Mn5Co3 [Cmmm]; DFT (r2SCAN); E_f -0.2 eV/atom